Q: What does r2SCAN+rVV10 give for I41/a SrMoO4(112) on Pnma YF3(101)?
A: The work of separation per unit area is 0.961 J/m², the shortest interatomic distance across the interface is 2.36 Å and the interface dipole is -0.449 eV.